compound; system; method; remark; minimum segregation energy over all sites, relative to the most stable bulk Cu site (negative if bound) [eV]
Cl at the Σ17 (410)[001] symmetric tilt grain boundary in fcc Cu; 1.26 solute atoms per nm²; RPBE; the same calculation in r2SCAN missed its lab check; -1.10